{"formula": "the reaction Rh(EtCp)(cod)* + O* → Rh(cyclo[CH2CH2CHCHCH2CHCHCH])(EtCp)* + OH* on Rh(211)", "case": "cod: 1,5-cyclooctadiene", "xc": "harmonic transition-state theory on RPBE//rev-vdW-DF2", "log10 of the forward rate constant in s⁻¹ (200 °C, per site at unit coverages)": 5.0, "log10 of the forward rate constant in s⁻¹ (300 °C, per site at unit coverages)": 6.5, "log10 of the forward rate constant in s⁻¹ (400 °C, per site at unit coverages)": 7.6, "log10 of the backward rate constant in s⁻¹ (300 °C, per site at unit coverages)": -2.5}
{"formula": "model 2 of an amorphous SiO2 film on amorphous InGaZnO4", "case": "added F atom (bonded to 1 Zn at 2.05 Å and 1 In at 2.19 Å with an angle of 107°; 1.1 Å into the amorphous InGaZnO4 from the interface) at an O vacancy with added 2 F (charge 0; 2.0 Å into the amorphous InGaZnO4 from the interface) in a stack", "xc": "HSE06 ΔSCF", "remark": "atoms' shifts narrowly missed their lab check; one small model of the interface", "core-level F 1s binding energy (from the valence band maximum of amorphous InGaZnO4, calibrated to one measured line) [eV]": 682.18}
{"formula": "SiCl2F(ads) → SiClF(ads) + Cl(ads) on NiSi(111) with mixed Ni/Si termination", "xc": "harmonic transition-state theory on r²SCAN+rVV10//rev-vdW-DF2", "remark": "the same calculation in rev-vdW-DF2 missed its lab check on barriers", "log10 of the forward rate constant in s⁻¹ (200 °C)": 10.4, "log10 of the forward rate constant in s⁻¹ (300 °C)": 10.8, "log10 of the forward rate constant in s⁻¹ (400 °C)": 11.1, "log10 of the backward rate constant in s⁻¹ (300 °C, per site at unit coverages)": 5.3}
{"formula": "gas-phase reaction Al(CH3CH(CH2)CH3)2(CH3) → Al(CH3CH(CH2)CH3)(CH3)2 + CH3CHCH2", "xc": "PBE0-D3(BJ)", "remark": "not checked against measurements", "reaction enthalpy at 298 K [kJ/mol]": 88.5, "reaction entropy at 298 K and 1 bar [J/(mol K)]": 195}
{"formula": "P_Sc in Al3Sc(111) (Al/Sc-terminated, site depth 2.6 Å)", "case": "P moves off-site on relaxation", "xc": "rev-vdW-DF2", "remark": "this method missed its lab check on pure metals", "substitution energy (P taken from gaseous PH3 minus 3/2 H2, Sc returned to solid Sc) [eV]": 1.72, "segregation energy (from the like site 4.9 Å deep, negative if this site is favored) [eV]": -0.60}
{"formula": "ISF on (111) in a chemically disordered fcc Cu0.5Pd0.5 alloy", "case": "no segregation", "xc": "DFT-r2SCAN", "remark": "rough", "expansion normal to the fault [Å]": 0.03}
{"formula": "gas-phase dissociative ionization e⁻ + GaMe(NEt2) → Ga(NEt2)⁺ + CH3 + 2 e⁻", "xc": "ωB97M-V//ωB97X-D3(BJ)", "remark": "not checked against measurements", "thermochemical threshold energy at 0 K [eV]": 8.25}
{"formula": "corundum (Al2O3)", "case": "C replacing Al, 1E20 defects/cm3 of charge +1, C relaxes away from the ideal site, no phonon scattering by carriers, direction-averaged", "xc": "HSE06 (partly with r²SCAN force constants) + T-matrix and Boltzmann transport", "remark": "the same calculation in r2SCAN missed its lab check on dopants that give free carriers; the defect's scattering is probably a little low", "lattice thermal conductivity at 200 K [W/(m K)]": 48.5, "lattice thermal conductivity at 400 K [W/(m K)]": 21.3, "lattice thermal conductivity at 600 K [W/(m K)]": 14.4}
{"formula": "CH_Se substitutional complex in monolayer 1T-PtSe2 without substrate", "xc": "r²SCAN+rVV10", "remark": "such values missed their lab check", "transition level above valence band (+1/0) [eV]": -0.14, "transition level below conduction band (+1/0) [eV]": 1.71, "transition level relative to the vacuum level (+1/0) [eV]": -6.09, "transition level above valence band (0/-1) [eV]": 0.69, "transition level below conduction band (0/-1) [eV]": 0.89, "transition level relative to the vacuum level (0/-1) [eV]": -5.26}
{"formula": "ferroelectric orthorhombic HfO2", "case": "Nb replacing Hf", "xc": "DFT-HSE06", "remark": "this method missed its lab check on levels", "emission width at 300 K (hole capture at charge 0) [eV]": 0.67}
{"formula": "Si27C18O45H54 supercell representing low-k OSG (SiCOH) with 2 terminal methyls per 3 Si", "case": "reaction Si-CH3 + HF → Si-F + CH4 of one molecule with one Si-CH3 bond, attack at the Si of one SiO3C1 unit, 1.83 Å bond taken as typical, leaving C attached to 3 H and 1 Si at 110°, 110° and 113° to this bond", "xc": "r²SCAN+rVV10", "remark": "not checked against measurements; the glass is a bond-switching model", "energy of the molecule beside the bond before it reacts (relative to the free gas and the empty glass) [eV]": -0.50}
{"formula": "free-standing 2H-WSe2 ML with Re at one W site and an H atom adsorbed beside it", "xc": "rev-vdW-DF2", "remark": "the same atoms are lower as another defect; not checked against measurements", "formation energy when neutral (from hcp Re, H2 gas and bcc W) [eV]": 2.48}